tetragonal Rh2CoFe4Mn (space group P4/nmm) by r2SCAN (remark: the magnetic order is undecided) => magnetization M 2.4 μB per atom
Pm-3m VTc(110) on P42/mnm GeO2(100) by r²SCAN+rVV10 with HSE06 band edges (remark: this method failed a lab check: a barrier's change between two metals on one substrate) => barrier height ΦBn -0.00793 eV, barrier height ΦBp 3.76 eV
P-3m1 MgBr2 (0001)/F-43m ZnSe (110) by r²SCAN+rVV10 => work of interfacial separation 0.158 J/m², shortest nearest-neighbour distance across the interface 3.51 angstrom, interfacial dipole shift -0.0811 eV
rhombohedral Sc2NbWC3H (space group R3m) by r2SCAN => r2SCAN work of adhesion to Mg(0001) 2.03 J/m², r2SCAN wetting ratio with Mg(0001) 1.66
P-3m1 TiTe2 (0001)/Fm-3m CsH (100) by r²SCAN+rVV10 (remark: this method failed a lab check: work of separation) => work of interfacial separation 0.298 J/m²
junction between GaAs and ZnSTe (75% Te), coherently strained to (110)-oriented GaAs0.75Sb0.25 by HSE06+SOC => valence band lineup (GaAs measured from ZnS0.25Te0.75) 0.180 eV, computed energy gap of GaAs 0.927 eV, computed energy gap of ZnS0.25Te0.75 1.88 eV
junction between In0.1875Ga0.8125As0.25Sb0.75 and AlAsSb (93.75% Sb), coherently strained to (001)-oriented GaSb by HSE06+SOC => conduction band lineup (AlAs0.0625Sb0.9375 measured from In0.1875Ga0.8125As0.25Sb0.75) 0.789 eV, valence band lineup (In0.1875Ga0.8125As0.25Sb0.75 measured from AlAs0.0625Sb0.9375) 0.399 eV, computed energy gap of In0.1875Ga0.8125As0.25Sb0.75 0.313 eV, computed energy gap of AlAs0.0625Sb0.9375 1.50 eV
P6/mmm AlB2 (0001)/P42/mnm GeO2 (101) stack, coincidence cell 3 by r²SCAN+rVV10 with HSE06 band edges (remark: this method failed a lab check: a barrier's change between two metals on one substrate) => barrier height ΦBn 0.0647 eV, barrier height ΦBp 3.69 eV
rock-salt ZrC (space group Fm-3m) by r2SCAN => bulk elastic modulus 231 GPa [measured: bulk modulus 206 GPa (298 K)]
P42/mnm TiO2 (100)/P42/mnm GeO2 (110), coincidence cell 4 by r²SCAN+rVV10 => work of interfacial separation 0.442 J/m², shortest nearest-neighbour distance across the interface 2.29 angstrom, interfacial dipole shift 0.812 eV
tetragonal Hf3Si (space group P42/n) by r2SCAN => ρ_calc 11.82 g/cm3, energy relative to competing phases 39 meV/atom, cohesive energy 6.49 eV/atom, DOS at EF 0.78 per eV per atom
Fm-3m SrO(100) on P-421m AgYTe2(001) by r²SCAN+rVV10 => work of interfacial separation 0.741 J/m², shortest nearest-neighbour distance across the interface 2.11 angstrom, interfacial dipole shift -2.64 eV
Fm-3m LaS (100)/Fm-3m NbC (100) by r²SCAN+rVV10 => work of interfacial separation 1.25 J/m², shortest nearest-neighbour distance across the interface 2.64 angstrom, contact potential Vc -1.76 eV
2D heterostructure SnSe2/MoSi2N4 by r²SCAN+rVV10 => E_bind 15.9 meV Å⁻², van der Waals gap 3.43 angstrom, dipole-induced potential step at the interface 0.121 eV
alpha-Al3Dy by r2SCAN => energy released on reaction with solid magnesium 0.00 eV per Mg atom, first-step magnesium uptake by weight of starting material 0.0 %
junction between GaAs and Zn0.8125Mg0.1875S0.1875Se0.8125, coherently strained to (110)-oriented GaAs by HSE06+SOC => valence band lineup (GaAs measured from Zn0.8125Mg0.1875S0.1875Se0.8125) 1.21 eV, computed energy gap of GaAs 1.30 eV, computed energy gap of Zn0.8125Mg0.1875S0.1875Se0.8125 2.61 eV
P63/mmc Ti (0001)/Fm-3m BaF2 (111) by r²SCAN+rVV10 (remark: this method failed a lab check: work of separation) => work of interfacial separation 1.02 J/m²
P63mc ZnO (11-20)/Pmc21 AlGaN2 (100) [wurtzite (11-20)], coincidence cell 3 by r²SCAN+rVV10 => work of interfacial separation 4.29 J/m², shortest nearest-neighbour distance across the interface 1.83 angstrom, interfacial dipole shift -0.158 eV
Fd-3m Mg2GeO4(110) on F-43m BeTe(110) by r²SCAN+rVV10 with HSE06 band edges => valence band lineup (Mg2GeO4 measured from BeTe) -2.98 eV, conduction band lineup (Mg2GeO4 measured from BeTe) -0.118 eV
P4/mmm NbIr(110) on Pm-3m BaZrO3(110) by r²SCAN+rVV10 (remark: this method failed a lab check: work of separation) => work of interfacial separation 1.95 J/m²
Cmcm NiB (010)/P63/mmc InSe (0001) stack by r²SCAN+rVV10 with HSE06 band edges (remark: this method failed a lab check: a barrier's change between two metals on one substrate) => barrier height ΦBn 0.0300 eV, barrier height ΦBp 1.09 eV
hexagonal Mn3W2Ge (space group P63/mmc) by r2SCAN => magnetization M 0.0 μB per atom
Mo (110) bonded to ZrO2 (100) (polar orthorhombic hafnia type) by r²SCAN+rVV10 with HSE06 band edges => barrier height ΦBn 1.22 eV
Fm-3m Al(100) on P43212 ZnP2(001) by r²SCAN+rVV10 (remark: this method failed a lab check: work of separation) => work of interfacial separation 0.917 J/m²
F-43m CdTe (111)B/Pnma SnSe (100) interface by r²SCAN+rVV10 with HSE06 band edges => valence band lineup (CdTe measured from SnSe) -1.24 eV, conduction band lineup (CdTe measured from SnSe) -0.927 eV
I4/mmm WSi2 (001)/P63mc GaN (10-10) stack by r²SCAN+rVV10 with HSE06 band edges (remark: this method failed a lab check: a barrier's change between two metals on one substrate) => barrier height ΦBn 0.827 eV, barrier height ΦBp 2.37 eV
4H SiC (0001)A/Fm-3m ZrO2 (111) interface by r²SCAN+rVV10 with HSE06 band edges => valence band lineup (SiC measured from ZrO2) 0.868 eV, conduction band lineup (SiC measured from ZrO2) -0.986 eV
rhombohedral ordered In0.5Al0.5O (space group R-3m) by r2SCAN => bulk elastic modulus 168 GPa
Im-3m Mo (110)/R-3c Al2O3 (01-12), coincidence cell 2 by r²SCAN+rVV10 => shortest nearest-neighbour distance across the interface 2.15 angstrom, interfacial dipole shift 0.996 eV
P-6m2 GaSe (0001)/P63mc ZnS (10-10) [4H polytype] interface, coincidence cell 3 by r²SCAN+rVV10 with HSE06 band edges => valence band lineup (GaSe measured from ZnS) 0.804 eV, conduction band lineup (GaSe measured from ZnS) -0.857 eV
Ni3InSn (space group R-3m), (02-21) surface, no spin by r2SCAN => surface energy σ 1.3 J/m²
orthorhombic Be4PtRh (space group F222) by r2SCAN => bulk elastic modulus 194 GPa